DFT results

| formula | system | theory | remark | activation energy from the adsorbed reactant [eV] |
|---|---|---|---|---|
| the reaction H2* → 2 H* on Mo(321) precovered with 5.4 SiCl per nm² | 1.11 nm² cell | r2SCAN+rVV10//rev-vdW-DF2 | the same calculation in rev-vdW-DF2 missed its lab check on clean surfaces' barriers; an adsorbed state may be short-lived; it may split as it lands; the layer is metastable | 0.13 |
| step with initial state cyclo[C(CH(CH₃)₂)CH₂CH₂CH(CH₃)CHCH]* and final state cyclo[C(CH(CH₃)₂)CH₂CH₂C(CH₃)CHCH]* + H* on Ru (101̄1) | - | optB88-vdW//rev-vdW-DF2 | the same calculation in rev-vdW-DF2 missed its lab check | 0.17 |